r²SCAN+SOC predicts that Nb4O5 (P42/nmc) has a computed bandgap energy of 0.0 eV.
DFT-r2SCAN gives In3AlCu2Ag (Amm2) a computed bandgap energy of 0.0 eV.
DFT-HSE06 gives a thin film exposing the (101) face of Al6Ta (about 8 Å thick ({771} on the underlying cubic axes), with In for the outermost Al) a computed bandgap energy of 0.0 eV.
DFT-HSE06 predicts that the ordered Rb0.5K1.5NaAs(11-20) surface (P3m1) (10.6 Å film) has a computed bandgap energy of 0.6 eV.
DFT-PBEsol predicts that Ag3Ni2PtO6 (C2/m) has a computed bandgap energy of 0.0 eV.
DFT-PBEsol gives the ordered InGaS2.5Se0.5(100) surface (C2) (18.6 Å film) (remark: doubtful: the cells may differ in a second way, such as a distortion that only some of them made, so their differences needn't come from the stated change) a computed bandgap energy of 1.0 eV.
DFT-HSE06 gives Zn4Ni2Sc5Y (C2/m) a computed bandgap energy of 0.0 eV.
MS-PBEl gives the Pd4SiP(110) surface (I41/amd) (6.0 Å film) a computed bandgap energy of 0.0 eV.
vdW-DF3-opt1 gives a thin film exposing the (010) face of AgLa2Si (about 9 Å thick (on the ordered crystal's own axes), with Au for the outermost Ag) a computed bandgap energy of 0.0 eV.
DFT-HSE06 predicts that RuLiO3 (R-3c) has a computed bandgap energy of 0.0 eV.
DFT-HSE06 predicts that CdCN2 (I-42d) has a computed bandgap energy of 3.9 eV.
DFT-HSE06 gives NiPtSi2 (P21/m) a computed bandgap energy of 0.0 eV.
DFT-PBEsol gives HfNb2TaO8 (Pmmm) a computed bandgap energy of 0.0 eV.
DFT-HSE06 predicts that the Mn3Zr3Ge2Si(10-10) surface (P-62m) (11.3 Å film) has a computed bandgap energy of 0.0 eV.
rMS-RPBEl predicts that Co4Ru2WTa (P4mm) has a computed bandgap energy of 0.0 eV.
DFT-r2SCAN predicts that Zn2AuZr (Cmcm) has a computed bandgap energy of 0.0 eV.
DFT-HSE06 predicts that YFe4Sn6 (I-42m) has a computed bandgap energy of 0.0 eV.
DFT-HSE06 predicts that IrNi3Cu2 (P-3m1) has a computed bandgap energy of 0.0 eV.
DFT-PBEsol predicts that MoWRu5Cu (Amm2) has a computed bandgap energy of 0.0 eV.
AM05 gives the InAg5Au6(001) surface (Immm) (12.2 Å film) a computed bandgap energy of 0.0 eV.
HSE12s gives Co2ZrY (P4/mmm) a computed bandgap energy of 0.0 eV.
DFT-r2SCAN gives the (11-20) surface of Mo2GaC (R3m) (6.0 Å film) a computed bandgap energy of 0.0 eV. When bulk Mo2GaC (MAX phase, P63/mmc) is measured, the band gap is 0 eV (a metal, no gap).
HSEsol gives the (100) surface of VPtB (Cmcm) (9.3 Å film) a computed bandgap energy of 0.0 eV.
DFT-HSE06 predicts that the ZrHf2C2N(11-20) surface (P3m1) (9.8 Å film) has a computed bandgap energy of 0.0 eV.
HSEsol gives the TaHf5C6(010) surface (C2/m) (4.9 Å film) a computed bandgap energy of 0.0 eV.
HISS predicts that Ag5Zr (P4/mmm) has a computed bandgap energy of 0.0 eV.
rVV10 gives a sheet of LuHCl (R-3m) (1 layer) a computed bandgap energy of 0.0 eV.
DFT (LDA) predicts that tetragonal yttrium oxychloride has a computed bandgap energy of 4.9 eV.
DFT-HSE06 predicts that a thin film exposing the (10-10) face of In2PdLa3Mg3 (about 13 Å thick (on the ordered crystal's own axes), with Ga for the outermost In) has a computed bandgap energy of 0.0 eV.
DFT-HSE06 predicts that the SnAuScS2Se(010) surface (Cmcm) (21.0 Å film) has a computed bandgap energy of 1.4 eV.
WC predicts that the (100) surface of BaBi5 (Immm) (10.1 Å film) has a computed bandgap energy of 0.0 eV.
DFT-r2SCAN predicts that La3Ir7Rh2 (R-3m) has a computed bandgap energy of 0.0 eV.